| Compound | Space group | System | Method | Remark | Spin population summed over all C atoms [electrons] | Spin population summed over all O atoms [electrons] | Spin population summed over all S atoms [electrons] | Spin population summed over all Si atoms [electrons] |
|---|---|---|---|---|---|---|---|---|
| 4H-silicon carbide | P63mc | complex formed by O substituting for C and S substituting for C, S = 1/2 defect in 4H, Q = +1, occupying two C_h sites, ~C1 symmetry | DD-PBE0 on HSE06 geometries | probably depends on the cell's size; sensitive to the k-mesh | 0.23 | 0.03 | 0.03 | 0.72 |